Calculated properties

According to r²SCAN, Cu1 F6 Sr2 (Cmce) (uniaxial [100] strain of +1%, laterally clamped) has a mean distance to the nearest neighbour of 2.156 Å, a shortest distance from Cu to its first shell of neighbours of 1.897 Å and a longest distance from Cu to its first shell of neighbours of 1.897 Å.

At the r²SCAN level, Cu₂GeSe₃ (copper germanium selenide) (Cc) (applied [100]–[010] shear of +2.4%) shows a mean distance to the nearest neighbour of 2.385 Å, a shortest distance from Ge to its first shell of neighbours of 2.367 Å and a longest distance from Ge to its first shell of neighbours of 2.508 Å.

According to r²SCAN, Co1 Ni10 Rh1 (I4/mmm) (applied [001]–[110] shear of +1.5%) has a mean distance to the nearest neighbour of 2.454 Å, a shortest distance from Co to its first shell of neighbours of 2.484 Å and a longest distance from Co to its first shell of neighbours of 2.559 Å.

At the r²SCAN level, Co4 Ge1 Mn2 Si1 (P4/mmm) (+2% biaxial strain parallel to (001), zero out-of-plane strain) shows a mean distance to the nearest neighbour of 2.463 Å, a shortest distance from Co to its first shell of neighbours of 2.454 Å and a longest distance from Co to its first shell of neighbours of 2.891 Å.

According to r²SCAN, L12 VRh₃ (+2.4% biaxial strain parallel to (111), zero out-of-plane strain) has a mean distance to the nearest neighbour of 2.694 Å, a shortest distance from V to its first shell of neighbours of 2.694 Å and a longest distance from V to its first shell of neighbours of 2.736 Å.

At the GGA-PBEsol level, Co2 Pt1 (C2/m) (90° spin-spiral state) shows a mean distance to the nearest neighbour of 2.468 Å.

At the r²SCAN level, Ir2 La3 Rh2 Zr1 (P4mm) (in the Y₃ZrIr₂Rh₂ lattice) shows a mean distance to the nearest neighbour of 2.879 Å and a mean distance from the La site to its 14 nearest neighbours of 3.167 Å.

According to r²SCAN, Pd1 Pt5 (C2/m) (uniaxial [010] strain of -2.25%, laterally clamped) has a mean distance to the nearest neighbour of 2.717 Å, a shortest distance from Pt to its first shell of neighbours of 2.717 Å and a longest distance from Pt to its first shell of neighbours of 2.796 Å.

At the GGA-PBEsol level, FePt3Pd8 (P2/m) (on the lattice of FePt3Ni8) shows a mean distance to the nearest neighbour of 2.518 Å and a mean distance from the Pd site to its 12 nearest neighbours of 2.553 Å.

According to r²SCAN, C1 Ge3 Sn8 (P3m1) (+3% biaxial strain parallel to (0001), zero out-of-plane strain) has a mean distance to the nearest neighbour of 2.599 Å, a shortest distance from Sn to its first shell of neighbours of 2.636 Å and a longest distance from Sn to its first shell of neighbours of 2.871 Å.

According to r²SCAN, Cu1 Ga1 Pd2 (P4/mmm) (+1.6% biaxial strain parallel to (001), zero out-of-plane strain) has a mean distance to the nearest neighbour of 2.664 Å, a shortest distance from Pd to its first shell of neighbours of 2.664 Å and a longest distance from Pd to its first shell of neighbours of 2.862 Å.

At the HSE level, Ba6 O8 Sn1 (Fm-3m) (+3% biaxial strain parallel to (001), zero out-of-plane strain) shows a mean distance to the nearest neighbour of 2.463 Å, a shortest distance from Sn to its first shell of neighbours of 2.157 Å and a longest distance from Sn to its first shell of neighbours of 2.183 Å.

At the GGA-PBEsol level, Fe3 Mn1 (Pmma) (uniaxial [100] strain of +4.5%, laterally clamped) shows a mean distance to the nearest neighbour of 2.405 Å, a shortest distance from Mn to its first shell of neighbours of 2.389 Å and a longest distance from Mn to its first shell of neighbours of 2.847 Å.

According to r²SCAN, Al2 Lu1 O6 Y1 (P-3m1) (uniaxial [1-100] strain of +2%, laterally clamped) has a mean distance to the nearest neighbour of 1.934 Å, a shortest distance from Al to its first shell of neighbours of 1.814 Å and a longest distance from Al to its first shell of neighbours of 2.013 Å.

At the r²SCAN level, a 2D form of CrOCl (chromium(III) oxide chloride) (εyy = +1%, other strain components zero, y in-plane and ⊥ shortest lattice vector) shows a mean distance to the nearest neighbour of 2.108 Å, a height between the outermost atoms of 5.060 Å, a shortest distance from Cl to its first shell of neighbours of 2.326 Å and a longest distance from Cl to its first shell of neighbours of 2.326 Å.

According to rev-vdW-DF2, At3 P1 (R-3) (remark: doubtful: the cell may not be fully relaxed) has a mean distance to the nearest neighbour of 2.769 Å, a shortest distance from P to its first shell of neighbours of 2.769 Å and a longest distance from P to its first shell of neighbours of 3.067 Å.

According to HSE06+D3, Te2I (C2/m) (+4.5% shear strain between [001] and [010]) has a mean distance to the nearest neighbour of 2.918 Å, a shortest distance from Te to its first shell of neighbours of 2.801 Å and a longest distance from Te to its first shell of neighbours of 3.076 Å.

According to GGA-PBEsol, Ag1 Ga1 Ir1 Zn1 (F-43m) (in the IrRhZnGa lattice) has a mean distance to the nearest neighbour of 2.590 Å and a mean distance from the Ag site to its 8 nearest neighbours of 2.590 Å.

According to HSE06+D3, β-O (R-3m) (at 1.5 GPa) has a mean distance to the nearest neighbour of 1.209 Å, a shortest distance from O to its first shell of neighbours of 1.209 Å and a longest distance from O to its first shell of neighbours of 1.209 Å.

According to r²SCAN, Ag2Cu2Zn (R-3m) (on the lattice of Pt2Cu2Zn) has a mean distance to the nearest neighbour of 2.584 Å and a mean distance from the Ag site to its 12 nearest neighbours of 2.748 Å.

At the GGA-PBEsol level, Ba1 Fe1 H1 O2 (P4/mmm) (120° spin-spiral state) shows a mean distance to the nearest neighbour of 2.085 Å.

According to r²SCAN, In1 Li3 (I4/mmm) (remark: doubtful) has a mean distance to the nearest neighbour of 2.876 Å.

At the r²SCAN level, Ag1 Cu2 Ga1 S4 (Pmn2₁) (uniaxial [001] strain of -3%, laterally clamped) shows a mean distance to the nearest neighbour of 2.265 Å, a shortest distance from Ga to its first shell of neighbours of 2.265 Å and a longest distance from Ga to its first shell of neighbours of 2.283 Å.

At the rev-vdW-DF2 level, CdCN2 (P21/c) (on the lattice of HgCN2) shows a mean distance to the nearest neighbour of 1.472 Å and a mean distance from the Cd site to its 2 nearest neighbours of 2.212 Å.